r2SCAN meta-GGA run on baddeleyite-type HfO2, complex formed by Hf-site Sn and Hf-site Ca, charge -2, atom: O with 1 Sn at 1.97 Å, 1 Hf at 2.04 Å and 1 Ca at 2.23 Å, 2.0 Å from the defect finished: Bader charge of O (ground state) = -1.29 e, change in the Bader charge of O (from the perfect crystal) = 0.00 e